Calculated properties

Formula & Symmetry & System & Functional & Remark & Result \\
\hline
Ca2SnF8 & C2/m & on the lattice of Sr2SnF8 & HSE06+BSE & - & binding energy of the lowest Q = 0 exciton 2.167 eV; E$_X$ (lowest bright state) 5.032 eV; BSE refractive index at 589 nm 1.518 \\
tetragonal Mg$_2$SnSiAs$_4$ & I$\bar{4}$ & - & GGA-PBEsol & without LO-TO splitting & highest phonon wavenumber at q = 0 (without LO–TO splitting) 377 1/cm \\
tetragonal YNiHgSn$_2$ & I$\bar{4}$m2 & - & SCAN & - & ΔH$_f$ -0.24 eV per atom \\
rhombohedral InScAl$_3$N$_5$ & R3m & [0001] axis strained uniaxially by +1.2% & DFT-LDA & - & computed band gap 1.56 eV \\
hexagonal CsBeP & P$\bar{6}$m2 & - & MS2 & - & mean atomic volume 24.0 Å³ per atom \\
rhombohedral Al$_4$PAs$_2$Sb & R3m & [0001] axis strained uniaxially by +3% & GGA-PBEsol & without LO-TO splitting & highest phonon wavenumber at q = 0 (without LO–TO splitting) 406 1/cm \\
tetragonal TiTaWAg & P4mm & - & r²SCAN & - & average DOS within approximately ±0.2 eV of the Fermi level 0.949 states/eV per atom; Fermi-surface average of v$_F$ 3.338 10⁵ m/s; ħω_p (directional average) 4.521 eV; intraband plasma frequency ω$_p$ (E ∥ ab) 4.276 eV; Drude plasma energy ħω_p along the c axis 4.976 eV; orientation-averaged ρλ product 9.460 10⁻¹⁶ Ω m² \\
cubic NiPd$_3$Si$_8$ & Pm$\bar{3}$m & - & GGA-PBEsol & - & mean atomic volume 15.2 Å³ per atom \\